Simulation summary

compound, symmetry, theory, mean La–neighbor distance (13 nearest neighbors) [Å]
Fe₂LaCaC₂, Imma, r²SCAN, 3.111